Computed values

Within HSEsol, the (11-20) surface of Cs2PbF6 (P-3m1) (12.8 Å film) is found to have a computed bandgap of 5.6 eV.
The (110) face of TiFe2Rh (No. 216) (t_film = 4.2 Å) was studied in vdW-DF (remark: doubtful), where its DOS within ~0.2 eV of EF equals 0.915 states/eV per atom, its spin polarization around the Fermi energy equals -31.33 % and its largest local magnetic moment (spin contribution) equals 2.712 Bohr magnetons.
TaW2Mo8 (C2/m) was studied in PET-MAD-S 1.6 (machine-learned potential), where its K0 equals 189 GPa.
Within DFT-r2SCAN, Hg2AlIn7Sb8Te2 (No. 6) is found to have an excess enthalpy over a mechanical mixture of R3m HgIn4Sb4Te and R3m HgAl4Sb4Te of 4.776 meV atom⁻¹.
Within DFT (LDA), Li2BaSiSTeSe2 (No. 8) is found to have an enthalpy of formation of -1.2 eV/atom.
The (11-20) face of Ga2Al2BAs5 (No. 160) (t_film = 7.8 Å) was studied in r2SCAN+rVV10, where its IP equals 5.4 eV.
Within MACE-MPA-0 (machine-learned potential), Sc2Hf2N3 (No. 12) is found to have a cell volume per atom of 13 Å^3/atom.
Within DFT-r2SCAN, UCu2P2O10 (No. 12) is found to have a computed ε(lowest unoccupied) − ε(highest occupied) of 1.468 eV.
The (110) surface of Pb4SnS5 (I4/m) (19.7 Å film) was studied in DFT-r2SCAN, where its IP equals 4.1 eV.
Within HSE12+SOC, the (101) face of Sc3GeN (No. 127) (t_film = 3.5 Å) is found to have a computed bandgap of 0.6 eV.
Within DFT-HSE06, Sc_Hf in HfTiP (No. 157) (1-in-9 replacement) is found to have a substitution energy E_sub of -0.2 eV.
Within DFT-HSE06, a neutral Pb vacancy (site 1 of 3) in MgPb3S2Se2 (Pmm2) (32-atom cell) is found to have a computed largest energy gap near the Fermi level of 0.756 eV and a computed ε(lowest unoccupied) − ε(highest occupied) of 0.000 eV.
Nb_Hf in HfTi5N5 (No. 12) (1-in-4 replacement) was studied in DFT-r2SCAN (remark: doubtful), where its substitution energy E_sub equals 1.3 eV.
The (11-20) face of Ir3Pt (No. 166) (t_film = 5.5 Å) was studied in r2SCAN+rVV10 (remark: doubtful: it includes the strain energy of another functional's geometry), where its surface energy equals 3.3 J/m².
Ga_Hg in Cd3HgS3Se (No. 8) (1-in-4 replacement) was studied in DFT (LDA) (remark: doubtful: it includes the strain energy of another functional's geometry), where its substitution energy E_sub equals -0.2 eV.
TaTi2Si3 (No. 10) was studied in DFT-PBEsol, where its lowest q = 0 optical phonon frequency ν_opt (minus sign if imaginary) equals 53.53 cm⁻¹.